DFT results

Task: estimate the r2SCAN meta-GGA result for a Ga atom (bonded to 4 O at 1.83 to 1.90 Å) in amorphous InGaZnO4 of low density (4.75 g/cm³) (defect-free, quenched sample 7) (remark: such values missed their lab check; a learned potential made the glass).
Answer: NQCC C_Q for Ga-71 -18.2 MHz and asymmetry parameter η of the electric field gradient tensor 0.89